Simulation summary

tetragonal CdMgTe2 (No. 115), -1.2% uniaxial strain along [001] | SevenNet-l3i5 (machine-learned potential) (remark: without LO-TO splitting) | ω_max(Γ): 227 cm-1